SiGe etching by aqueous HF2⁻ plus NH4⁺ (cluster GeH3-SiH3, Ge-Si bond broken), adduct-free direct pathway, 1 M etchant as a preformed complex, 3 added explicit waters
functional: r2SCAN-D4/SMD//B3LYP-D4
remark: this method missed its lab check; the change with temperature is unreliable; ωB97M-V's barriers for Ge and SiGe are far above those from measured etch rates
log10 of the per-bond transition state theory rate in s⁻¹ at 80 °C with 1 M preformed etchant complex: -11.7

Si-Si bond oxidation by CH3CO3H with HF in aqueous solution, Si(SiH3)2F-SiH3 cluster model of silicon, 1 mol dm⁻³ preassociated etchant, 3 further water molecules treated explicitly, oxidation in more than one elementary step
functional: ωB97M-V/C-PCM//B3LYP-D4
remark: this method missed its lab check; the change with temperature is unreliable
log10 of the per-bond transition state theory rate in s⁻¹ at 80 °C with 1 M preformed etchant complex: -3.5

aqueous oxidation of the Si-Si bond of Si(NH2)3-SiH3 (a cluster model of silicon-rich nitride) by H2O2, 3 extra explicit H2O, [etchant] = 1 M, multistep oxidation pathway
functional: PBE0-D3(BJ)/SMD//B3LYP-D4
remark: this method missed its lab check; the change with temperature is unreliable
log10(k_Eyring/s⁻¹) per bond at 80 °C with 1 mol/L etchant: 4.3

solution-phase oxidation by HO2⁻ of the Ge–Sn linkage in GeF3–SnH3 (a cluster mimicking GeSn, with water as solvent), 3 extra explicit H2O, [etchant] = 1 M, multistep oxidation pathway
functional: LC-ωPBE-D3(BJ)/SMD//B3LYP-D4
remark: this method missed its lab check; the change with temperature is unreliable; another path, with a much lower barrier, may be taken instead; a lower path may exist
log10(k_Eyring/s⁻¹) per bond at 80 °C with 1 mol/L etchant: -2.8

aqueous oxidation of the Si-Si bond of SiH(OH)-SiH2 in the ring SiH(OH)(SiH2)3 (a cluster model of amorphous silicon) by HO2⁻, 3 extra explicit H2O, [etchant] = 1 M, multistep oxidation pathway
functional: DLPNO-CCSD(T)/CBS//B3LYP-D4 plus ωB97M-V/SMD solvation
remark: this method missed its lab check; the change with temperature is unreliable
log10(k_Eyring/s⁻¹) per bond at 80 °C with 1 mol/L etchant: 8.5

acid hydrolysis of the Si-H bond of Si(GeH3)3-H (a cluster model of SiGe) with H3O⁺ in aqueous solution, reactants plus 3 explicit H2O, etchant conc. 1 M, direct non-adduct route
functional: LC-ωPBE-D3(BJ)/SMD//B3LYP-D4
remark: this method missed its lab check; the change with temperature is unreliable; probably too high, as the hydronium must stay beside the bond
log10(k_Eyring/s⁻¹) per bond at 80 °C with 1 mol/L etchant: -9.4
log10(k_Eyring/s⁻¹) per bond at 160 °C with 1 mol/L etchant: -7.0

Si(OH)F2–OSiH3 + H2O (aqueous Si–O cleavage, SiO2 cluster model), pure water, 4 explicit water molecules added, via the associative pathway
functional: LC-ωPBE-D3(BJ)/SMD//B3LYP-D4
remark: this method missed its lab check; the change with temperature is unreliable
decadic logarithm of the Eyring–Polanyi rate per bond in s⁻¹ at 80 °C in neat water: 4.9
decadic logarithm of the Eyring–Polanyi rate per bond in s⁻¹ at 160 °C in neat water: 4.5

reaction of neutral HF with Si(OH)3-CF3 in water that breaks the Si-C bond (cluster model of an as-made or post-plasma low-k film), 3 extra explicit H2O, [etchant] = 1 M, associative pathway
functional: ωB97M-V/C-PCM//B3LYP-D4
remark: this method missed its lab check; the change with temperature is unreliable
log10(k_Eyring/s⁻¹) per bond at 80 °C with 1 mol/L etchant: -1.5

In(OH)F(H2O)-NHIn(OH)2(H2O) + H2O2(aq) In-N bond-cleavage step without O-O scission, on a cluster model of InN, 3 added explicit waters, c(etchant) = 1 mol/L, via initial addition of the new group to the metal
functional: LC-ωPBE-D3(BJ)/SMD//B3LYP-D4
remark: this method missed its lab check; the change with temperature is unreliable; the metal has fewer neighbors than in many solids, so may react far more easily than its film; the metal may hold too few waters; ωB97M-V's barriers on metals are below measured ones; forms with a further bridge, which can be much lower, were left out
log10(k_Eyring/s⁻¹) per bond at 80 °C with 1 mol/L etchant: 2.4

aqueous oxidation of the Si-Si bond of SiF-Si at a corner of a ten-atom cage cut from silicon and capped with H, as on a (111) face (a cluster model of silicon) by H2SO5, microsolvated by 3 additional waters, 1 M etchant with its components preassociated, oxidation in a single step
functional: ωB97M-V/C-PCM//B3LYP-D4
remark: this method missed its lab check; the change with temperature is unreliable
log10 of the per-bond transition state theory rate in s⁻¹ at 80 °C with 1 M preformed etchant complex: -9.6
log10 of the per-bond transition state theory rate in s⁻¹ at 130 °C with 1 M preformed etchant complex: -8.1

Ge–Ge bond cleavage in the SiGe cluster model Ge(SiH3)2(OH)-GeH3 by OH⁻ in aqueous solution, 3 extra explicit H2O, [etchant] = 1 M, associative pathway
functional: ωB97M-V/SMD//B3LYP-D4
remark: this method missed its lab check; ωB97M-V's barriers for Ge and SiGe are far above those from measured etch rates
log10(k_Eyring/s⁻¹) per bond at 25 °C with 1 mol/L etchant: -2.0
dilute-limit log k at 25 °C (k = second-order Eyring rate constant per bond in M⁻¹ s⁻¹): -2.0

OH⁻/N(CH3)4⁺ etching of the Si-H bond of the SiH2(GeH3)-H cluster (model for SiGe) in water, 3 extra explicit H2O, [preassociated etchant] = 1 M, associative mechanism
functional: r2SCAN-D4/SMD//B3LYP-D4
remark: this method missed its lab check; the change with temperature is unreliable
log10 of the per-bond transition state theory rate in s⁻¹ at 80 °C with 1 M preformed etchant complex: 1.6

aqueous oxidation of the Si-H bond of Si-H at a corner of a ten-atom cage cut from silicon and capped with H, as on a (111) face (a cluster model of silicon) by H2O2 with HF, microsolvated by 3 additional waters, 1 M etchant with its components preassociated, oxidation in a single step
functional: ωB97M-V/C-PCM//B3LYP-D4
remark: this method missed its lab check; the change with temperature is unreliable
log10 of the per-bond transition state theory rate in s⁻¹ at 80 °C with 1 M preformed etchant complex: -10.8

aqueous cleavage of the Si-C bond of SiF3-C≡CH (a cluster model of a low-k film, as made or after a plasma) by water, pure water, 3 explicit water molecules added, via the associative pathway
functional: ωB97M-V/C-PCM//B3LYP-D4
remark: this method missed its lab check; the change with temperature is unreliable
decadic logarithm of the Eyring–Polanyi rate per bond in s⁻¹ at 80 °C in neat water: -1.4
decadic logarithm of the Eyring–Polanyi rate per bond in s⁻¹ at 160 °C in neat water: -0.2

gallium silicate model compound SiF3-OGa(OH)2(H2O) undergoing neutral Si–O hydrolysis in aqueous medium, pure water, 3 explicit water molecules added, via the associative pathway
functional: r2SCAN-D4/SMD//B3LYP-D4
remark: this method missed its lab check; the change with temperature is unreliable; the metal has fewer neighbors than in many solids, so may react far more easily than its film; the metal may hold too few waters; forms with a further bridge, which can be much lower, were left out
decadic logarithm of the Eyring–Polanyi rate per bond in s⁻¹ at 80 °C in neat water: 7.2
decadic logarithm of the Eyring–Polanyi rate per bond in s⁻¹ at 160 °C in neat water: 8.2

aqueous ScCl2(H2O)-NHSc(OH)2(H2O) + OH⁻ reaction (Sc–N cleavage, ScN cluster model), 3 extra explicit H2O, [etchant] = 1 M, hydrolysis pathway
functional: PBE0-D3(BJ)/SMD//B3LYP-D4
remark: this method missed its lab check; the change with temperature is unreliable; the metal has fewer neighbors than in many solids, so may react far more easily than its film; the metal may hold too few waters; ωB97M-V's barriers on metals are below measured ones; forms with a further bridge, which can be much lower, were left out
log10(k_Eyring/s⁻¹) per bond at 80 °C with 1 mol/L etchant: 4.6